- ordered W₀.₂₅Mo₀.₇₅Te₂ (Pmm2): LDA theoretical widest gap near the Fermi level 0.652 eV, theoretical gap between filled and empty levels 0.652 eV
- Ge₅Si (Imm2), (010) slab, 6.1 Å layer with hydrogen surface passivation: PW91 (remark: doubtful: it includes the strain energy of another functional's geometry) surface energy relative to the bulk and H2 molecules 0.351 J/m²
- SnSiGe2 (R3m), (11-20) surface, 4.1 Å film, hydrogen-capped: WC (remark: doubtful: it includes the strain energy of another functional's geometry) surface energy relative to the bulk and H2 molecules 0.172 J/m²
- potassium magnesium hydride (Pm3̄m): r²SCAN lattice constant a 3.985 Å; vs lab value: a = 4.01 Å (perovskite)
- zinc-blende cadmium telluride (F4̄3m), neutral cadmium monovacancy (VCd), 32-atom cell, Cd-rich growth conditions: PBE (remark: doubtful: it includes the strain energy of another functional's geometry) defect formation energy 1.54 eV
- MoSTe (R3m): r2SCAN+rVV10 energy of formation -0.62 eV/atom
- ordered BiSbSe₁.₅Te₁.₅ (C2/m): r2SCAN+D3(BJ) energy of formation -0.27 eV/atom
- SnZrS₂Se₂ (P3m1), arsenic incorporated on the sulfur sublattice (AsS) (site 1 of 2), dopant: As, 12.5%: PBE+D3(BJ) lattice constant a 3.719 Å, lattice constant c 11.79 Å, mean distance from the doped site to its 3 nearest neighbours 2.687 Å, change in volume per atom -0.574 %
- ordered Hf₀.₅Zr₀.₅O₂ (P4̄m2), neutral zirconium monovacancy (VZr), (001) biaxial strain ε = +2.4%, 24-atom cell, relative to the pure elements: PBE defect formation energy 15.53 eV
- cubic perovskite CsCdF3 (Pm-3m): r²SCAN theoretical widest gap near the Fermi level 3.975 eV, theoretical gap between filled and empty levels 3.975 eV
- NiPdSi₂ (P2₁), (100) slab, film 9.1 angstroms in thickness: PBE surface energy 0.84 J/m2
- Na₃PN₂O₆ (Imm2): PBE+D3(BJ) volume 14.2 Å³/atom
- Ni₂Fe₃ (R3̄m), (0001) slab, film 12.3 angstroms in thickness: LDA (remark: doubtful: it includes the strain energy of another functional's geometry) surface energy 3.12 J/m2
- AlInCdO₄ (R3m), (112̄0) slab, film 6.7 angstroms in thickness: PBE ionization energy 6.05 eV
- 1T-hafnium diselenide: PBE+D3(BJ) lattice constant a 3.720 Å, lattice constant c 6.085 Å; vs lab value: a = 3.75, c = 6.16 Å (X-ray diffraction)
- rock-salt chromium nitride, (110) slab, film 4.3 angstroms in thickness: PBE (remark: not the ground state) density of states within about 0.2 eV of the Fermi level 0.772 states/eV per atom, spin polarisation near the Fermi level 52.75 %, largest spin moment on one atom 2.024 μB